HISS predicts that V_O+H near the interface of Al₂O₃ and As-terminated In₀.₅Ga₀.₅As(001) (1.0 Å into amorphous Al₂O₃ from interface 1, the upper As-terminated In₀.₅Ga₀.₅As(001) face against Al₂O₃) (remark: one site in one model; a metastable level in HSE06; the same calculation in HSE06 missed its lab check) has a 0/-1 CTL relative to the In₀.₅Ga₀.₅As VBM of 0.19 eV.